First-principles data

* amorphous SiO2 with 4.1 OH groups/nm², C atom (in C2H4O; bonded to H, O and C, and to O of the surface) of reacted MeCHO (inserted into a surface Si-O bond), surface coverage 0.69 nm⁻²: r2SCAN ΔSCF on r2SCAN+rVV10 geometries (remark: not checked against measurements; one small patch, and a learned potential made the glass; the surface is metastable, as it has a lower form; other products may be lower) core-level C 1s binding-energy shift (relative to C bonded to H, O and C in gaseous MeCHO) 0.05 eV, initial-state part of the C 1s shift (relative to C bonded to H, O and C in gaseous MeCHO) 1.53 eV, final-state (screening) part of the C 1s shift (relative to C bonded to H, O and C in gaseous MeCHO) -1.48 eV